| formula | space group | method | result |
|---|---|---|---|
| TiBa3O5 | P4/ncc, tetragonal | HSE06 | computed least direct gap 4.34 eV; computed band gap with spin-orbit coupling 4.33 eV |
| BeLi2GeSe4 | I-4, tetragonal | HSE06 | computed least direct gap 3.26 eV; computed band gap with spin-orbit coupling 2.76 eV |
| TiPb3O5 | P2_1, monoclinic | HSE06 | computed least direct gap 3.82 eV; computed band gap with spin-orbit coupling 3.44 eV; density 7.33 g/cm³; energy above competing phases 19 meV/atom |
| Mo5Bi14O36 | C2, monoclinic | HSE06 | computed least direct gap 3.66 eV |
| RbCu2Ga3O6 | R-3m | HSE06 | computed least direct gap 3.36 eV |
| In4Si3P3N13 | P-43n, cubic | HSE06 | computed least direct gap 3.22 eV; computed band gap with spin-orbit coupling 3.15 eV |
| SrK2O2 | P-3m1, trigonal | HSE06 | computed least direct gap 3.49 eV |
| BiS3Cl3 | P-3, trigonal | HSE06 | computed least direct gap 2.76 eV; computed band gap with spin-orbit coupling 1.88 eV |